Crystal, Case, Functional, Remark, ΔE_TS vs. neutral site + HF(g) [eV]
V_O defect in the vicinity of the polar-face 4H-SiC/nitrided SiO2 interface, "2.3 Å into the amorphous SiO2 from interface 1, the Si face, (0001), of 4H-SiC against nitrided SiO2, total charge 0, reaction: among the atoms of Si-Si + HF, a step that breaks Si-Si and F-H and forms Si-H, Si-H and Si-F", DFT-HSE06, one path at one site in one model; a more direct path may be much lower; not checked against measurements, 1.83